{"compound": "elemental ruthenium (Ru)", "space_group": "Fm-3m, no. 225", "system": "under negative hydrostatic pressure", "method": "RPBE", "remark": "past the first instability in r2SCAN", "σ_hyd (tensile, mean linear strain 4%) [GPa]": 25.5, "σ_hyd (tensile, mean linear strain 6%) [GPa]": 32.8, "σ_hyd (tensile, mean linear strain 8%) [GPa]": 37.5, "σ_hyd (tensile, mean linear strain 10%) [GPa]": 40.3, "σ_hyd (tensile, mean linear strain 12%) [GPa]": 41.6, "σ_hyd (tensile, mean linear strain 14%) [GPa]": 41.8}